Simulation summary

formula; case; theory; remark; shortest edge length of the pseudo-cubic unit cell [Å]; intermediate-length cell edge in the pseudocubic setting [Å]; largest pseudocubic lattice parameter [Å]
ZrO₂ in the antipolar Pbca structure with a cation-site Ce doping level of 6.25%; εxx = εyy = 0% referred to the polar phase's (111) plane, this phase's own lowest-energy orientation, one SQS realization, Zr₃₀Ce₂O₆₄; DFT-r2SCAN; not checked against measurements; 5.086; 5.123; 5.291
polar orthorhombic (Pca21) Hf0.5Zr0.5O2 with Al on 6.25% of the cation sites and compensating vacancies on 1.56% of the O sites; clamped to the polar phase's (001) plane at -2% biaxial strain, in its own lowest orientation, one quasi-random Hf15Zr15Al2O63 cell; DFT-PBEsol; not checked against measurements; 4.914; 5.126; 5.248
antipolar Pbca polymorph of ZrO₂ containing 3.12% lanthanum in its cation sublattice and 1.56% fluorine in its anion sublattice; fully relaxed Zr₃₁LaO₆₃F supercell, one special quasi-random structure; DFT-r2SCAN; not checked against measurements; 5.070; 5.122; 5.283
monoclinic P21/c Hf₀.₅Zr₀.₅O₂ co-doped with Sc (6.25%) and Ta (6.25%) on the cation sublattice; fully relaxed Hf₁₄Zr₁₄Sc₂Ta₂O₆₄ supercell, one special quasi-random structure; r2SCAN+rVV10; not checked against measurements; 5.097; 5.193; 5.264